Computed values

Calculations on Th2N2Se (P-3m1) with PBEsol yield a static dielectric constant ε0 of 21.4.

Calculations on FePd3Al4 (P4/mmm) with HSE06 yield a compression modulus of 174 GPa.

With HSE06, we obtain for ordered Mg0.75Zn0.25O (C2/m) a calculated energy band gap of 5.13 eV.

With MACE-MPA-0+D3(BJ) (machine-learned potential), we obtain for Ag2ZnGeS3Te (Cm) (remark: without LO-TO splitting) a highest Γ-point phonon frequency of 334 cm-1.

With AM05, we obtain for La3RuZn2 (P4/mmm) (-2.4% biaxial strain in the (001) plane) a density of states N(E) averaged over approximately EF ± 0.2 eV of 1.016 states/eV per atom.

With r2SCAN, we obtain for Y2NiIn (P4/mmm) a formation enthalpy of -0.48 eV atom⁻¹.

With r²SCAN+SOC, we obtain for InGa5P3Sb3 (P3m1) (remark: doubtful: it includes the strain energy of another functional's geometry) a formation enthalpy of -0.24 eV atom⁻¹.

Calculations on Nb2BAs (P6_3/mmc) with HSE06 yield a single-crystal elastic constant C33 of 389.7 GPa, a single-crystal elastic constant C44 of 205.2 GPa, a Hill-averaged Poisson ratio of 0.233, a longitudinal acoustic velocity (polycrystalline average) of 7.142 km/s, a speed of sound (shear waves, polycrystal) of 4.215 km/s and a Debye temperature ΘD from the average sound velocity of 568.5 K.

With PBEsol, we obtain for RbAgAlF6 (C2) (in the unit cell of RbAgGaF6) (remark: without LO-TO splitting) a highest Γ-point phonon frequency of 597 cm-1.

With PBEsol, we obtain for Co3Ga2B2 (Cmmm) a lowest zone-center optical phonon frequency (negative if imaginary) of 76.46 cm-1.

Calculations on LaHfIr2 (P4/mmm) with PBEsol yield a density of states N(E) averaged over approximately EF ± 0.2 eV of 0.812 states/eV per atom, a mean Fermi speed of 3.411 10⁵ m/s, an isotropic shear modulus μ (Hill approximation) of 43.93 GPa, an E_Hill of 120.3 GPa, a single-crystal elastic constant C11 of 188.1 GPa and a single-crystal elastic constant C12 of 121.1 GPa.

With PBEsol+D3(BJ), we obtain for LiBeAs (P6_3mc) a formation enthalpy of -0.50 eV atom⁻¹.

With r²SCAN+D3(BJ), we obtain for Bi3SbS4Br4 (P1) a volume per atom of 27.9 Å3/atom.

Calculations on V6Pd2CuAu (Amm2) with r²SCAN+SOC yield a density of states N(E) averaged over approximately EF ± 0.4 eV of 0.840 states/eV per atom and a mixing enthalpy with respect to I4mm V3PdCu and I4mm V3PdAu of 8.918 meV per atom.

Calculations on BaMg2AgIn (I4mm) with HSE06 yield a lowest zone-center optical phonon frequency (negative if imaginary) of 71.44 cm-1.

Calculations on LaLi4In (Cmmm) with PBEsol yield a formation enthalpy of -0.14 eV atom⁻¹.

With r2SCAN, we obtain for InGa6P7 (Imm2) ((001) biaxial strain, ε = +0.8%) a lowest zone-center optical phonon frequency (negative if imaginary) of 61.54 cm-1, a mean clamped-ion dielectric constant of 9.525 and a direction-averaged n(0) of 3.086.

With HSE06, we obtain for HfRhPtZn (I-4m2) a single-crystal elastic constant C13 of 166.2 GPa, a single-crystal elastic constant C33 of 284.0 GPa, a single-crystal elastic constant C44 of 99.89 GPa, a Hill-averaged Poisson ratio of 0.322, a longitudinal acoustic velocity (polycrystalline average) of 4.586 km/s and a speed of sound (shear waves, polycrystal) of 2.350 km/s.

Calculations on Ag2SCl6 (C2/m) with HISS yield a calculated direct gap Eg,dir of 3.373 eV.

With PET-OMat-S (machine-learned potential), we obtain for AlBN2 (Pmn21) (at 4 GPa) a volume per atom of 8.0 Å3/atom.

Calculations on MgZrSiO5 (Cc) with HSE06 yield a calculated energy band gap of 6.05 eV.

With r2SCAN, we obtain for AgPt (P4/mmm) (1 + 1 superlattice) a phonon-limited in-plane resistivity ρab at 300 K of 6.073 μΩ·cm, a phonon-induced electrical resistivity in the c direction at 300 K of 10.12 μΩ·cm, a λe-ph of 0.342 and a conduction-electron mean free path at 300 K of 17.01 nm.

With HSE06, we obtain for Ruddlesden-Popper barium orthostannate a calculated direct gap Eg,dir of 4.792 eV.

Calculations on SrAu2InSn (Imm2) with PBEsol yield a lowest zone-center optical phonon frequency (negative if imaginary) of 32.74 cm-1.